Calculations on bismuth at the germanium position (site 1 of 2) in hexagonal SiGe in P6₃mc (1/16 substitution) with DFT (r2SCAN) (remark: doubtful: it includes the strain energy of another functional's geometry) yield an energy of substitution of 1.7 eV.
Calculations on an isolated sheet of monoclinic In₃Se₂S in Cm (1-layer) with r2SCAN+D3(BJ) (remark: doubtful) yield a CBM depth below vacuum of 4.2 eV.
With DFT (r2SCAN), we obtain for an isolated sheet of tin oxide (SnO₂) a CBM depth below vacuum of 5.4 eV.
With DFT (PBEsol), we obtain for the (112̄0) surface plane of trigonal Mg₃HgS₂Te₂ in P3m1 (8.6 Å thick) a theoretical electronic band gap of 1.8 eV.